Q: What does r2SCAN give for GaIrLi2 (F-43m, #216)?
A: The PDOS(EF) of iridium 5d orbitals per eV per atom of Ir is 0.43, the PDOS(EF) of gallium 4s orbitals per eV per atom of Ga is 0.053 and the PDOS(EF) of gallium 4p orbitals per eV per atom of Ga is 0.38.

Q: What does r²SCAN+rVV10 give for AgPb2Cl6 (P42/mnm)?
A: The PDOS(EF) of silver 4d orbitals per eV per atom of Ag is 1.21, the PDOS(EF) of lead 6s orbitals per eV per atom of Pb is 0.36, the PDOS(EF) of lead 6p orbitals per eV per atom of Pb is 0.033 and the PDOS(EF) of chlorine 3p orbitals per eV per atom of Cl is 0.57.

Q: What does r2SCAN give for PdRhSrAs2 (I-4m2, #119)?
A: The PDOS(EF) of strontium 4d orbitals per eV per atom of Sr is 0.46, the PDOS(EF) of rhodium 4d orbitals per eV per atom of Rh is 1.25, the PDOS(EF) of palladium 4d orbitals per eV per atom of Pd is 0.49, the PDOS(EF) of arsenic 4s orbitals per eV per atom of As is 0.050 and the PDOS(EF) of arsenic 4p orbitals per eV per atom of As is 0.47.

Q: What does r2SCAN give for Au3MoHf4 (P4/mmm, #123)?
A: The PDOS(EF) of hafnium 5d orbitals per eV per atom of Hf is 0.95, the PDOS(EF) of molybdenum 4d orbitals per eV per atom of Mo is 0.90 and the PDOS(EF) of gold 5d orbitals per eV per atom of Au is 0.15.

Task: estimate the r2SCAN result for Au3NiBa8 (C222, #21).
Answer: PDOS(EF) of barium 5d orbitals per eV per atom of Ba 0.74, PDOS(EF) of nickel 3d orbitals per eV per atom of Ni 0.11 and PDOS(EF) of gold 5d orbitals per eV per atom of Au 0.020

Task: estimate the r2SCAN result for KSr3C4O12 (R32, #155).
Answer: PDOS(EF) of strontium 4d orbitals per eV per atom of Sr 0.063, PDOS(EF) of carbon 2p orbitals per eV per atom of C 0.002 and PDOS(EF) of oxygen 2p orbitals per eV per atom of O 1.01

Task: estimate the r2SCAN result for ZnPt2ScCa (I-4m2, #119).
Answer: PDOS(EF) of calcium 3d orbitals per eV per atom of Ca 0.24, PDOS(EF) of scandium 3d orbitals per eV per atom of Sc 0.67, PDOS(EF) of platinum 5d orbitals per eV per atom of Pt 0.11 and PDOS(EF) of zinc 3d orbitals per eV per atom of Zn 0.009

Task: estimate the r2SCAN result for Ag2FeLa5 (Pbam, #55).
Answer: PDOS(EF) of lanthanum 5d orbitals per eV per atom of La 0.90, PDOS(EF) of lanthanum 4f orbitals per eV per atom of La 0.088, PDOS(EF) of iron 3d orbitals per eV per atom of Fe 0.31 and PDOS(EF) of silver 4d orbitals per eV per atom of Ag 0.045